Simulation summary

formula	symmetry	case	theory	calculated band gap [eV]	expt.
C15H15N3O2	P-1	pressure: 3 GPa	HISS	1.96	-
CsClF6	R-3m	-	HSE06 hybrid DFT	4.58	-
PdIr4Ta5	P4/mmm	-	DFT-LDA	0.00	-
VNi2AgS4	P-42m	biaxial ε_∥ = -1%, (001) plane	r2SCAN meta-GGA	0.00	-
Mn4Si7	P-4c2	-	LAK	1.07	band gap = 0.6 eV (from intrinsic conduction above 500 C, compositions MnSi1.73 to MnSi1.75)
Y2SrTe4	P2/m	-	SCAN	1.05	-
Ir2B3	P63/mmc	-	HSE06 hybrid DFT	0.00	-
SnVW2S8	P3m1	-	rMS-RPBEl	0.00	-
PtPd2Ge4	R-3m	-	PBEsol+DMFT	0.00	-
Zr3S5Se	R3	-	evGW0@r²SCAN	1.80	-
TaSn2TiSe3S5	Pm	-	MS-PBEl	0.00	-
Au2Ca5	C2/c	under uniaxial strain of -2.4% in the [010] direction	r2SCAN meta-GGA	0.00	-